Simulation summary

formula	symmetry	method	result
KSnH3	P21/m, #11	r2SCAN shifted to the HSE06 gap	n(589 nm) at 7° from c 2.12; n(589 nm) nearly ⊥ bc 2.27; index of refraction for b-polarized light (589 nm) 2.40
ScZrMoO6	P42nm, #102	r2SCAN+U shifted to the HSE06 gap	refractive index at 589 nm (E ⊥ c) 2.52; index of refraction along c at a wavelength of 589 nm 2.48
BeSnN2	I-42d	r2SCAN shifted to the HSE06 gap	refractive index at 589 nm (E ⊥ c) 2.58; index of refraction along c at a wavelength of 589 nm 2.45
Rb3Bi(AsO4)2	P-3m1, #164	r2SCAN shifted to the HSE06 gap + spin-orbit coupling	refractive index at 589 nm (E ⊥ c) 1.84; index of refraction along c at a wavelength of 589 nm 1.87
MnFe3(PO4)4	Pc	r2SCAN+U shifted to the HSE06 gap	n(589 nm) at 31° from c 1.87; index of refraction at 589 nm along a principal axis tilted 20° from a 1.88; index of refraction for b-polarized light (589 nm) 1.93
Y2MgHfO6	P21/c	r2SCAN shifted to the HSE06 gap	n(589 nm) at 19° from c 1.95; index of refraction for b-polarized light (589 nm) 1.99; index of refraction at 589 nm along a principal axis tilted 14° from a 2.00
Ta2Se9	P-1, #2	r2SCAN+rVV10 shifted to the HSE06 gap	index of refraction at 589 nm along a principal axis tilted 17° from b 2.70; n(589 nm) at 25° from c 3.47; index of refraction at 589 nm along a principal axis tilted 6° from a 4.58
GdBiTe3	R3m, #160	r2SCAN+rVV10 shifted to the HSE06 gap	refractive index at 589 nm (E ⊥ c) 4.70; index of refraction along c at a wavelength of 589 nm 4.94
LaGdCu2O2Se2	P4mm, #99	r2SCAN shifted to the HSE06 gap	refractive index at 589 nm (E ⊥ c) 2.89; index of refraction along c at a wavelength of 589 nm 2.73
Cd2Nb2O7	Ima2	r2SCAN shifted to the HSE06 gap	refractive index along the a axis at 589 nm 2.35; index of refraction for b-polarized light (589 nm) 2.34; index of refraction along c at a wavelength of 589 nm 2.31
BiScTeO6	P-31c, #163	r2SCAN shifted to the HSE06 gap + spin-orbit coupling	refractive index at 589 nm (E ⊥ c) 2.24; index of refraction along c at a wavelength of 589 nm 2.21
Rb2U3ZrO12	R-3m, #166	r2SCAN shifted to the HSE06 gap + spin-orbit coupling	refractive index at 589 nm (E ⊥ c) 2.00; index of refraction along c at a wavelength of 589 nm 1.99
NaMgP	P4/nmm, #129	r2SCAN shifted to the HSE06 gap	refractive index at 589 nm (E ⊥ c) 2.71; index of refraction along c at a wavelength of 589 nm 2.61
Bi2FeGaO6	Cm	r2SCAN+U shifted to the HSE06 gap	index of refraction at 589 nm along a principal axis tilted 29° from a 2.29; index of refraction for b-polarized light (589 nm) 2.43; n(589 nm) at 33° from c 2.43
Pb2CdI6	P-31m, #162	r2SCAN shifted to the HSE06 gap + spin-orbit coupling	refractive index at 589 nm (E ⊥ c) 2.78; index of refraction along c at a wavelength of 589 nm 2.62
Ca2CdAsP	Cmc21, #36	r2SCAN+rVV10 shifted to the HSE06 gap	refractive index along the a axis at 589 nm 3.44; index of refraction for b-polarized light (589 nm) 3.74; index of refraction along c at a wavelength of 589 nm 3.53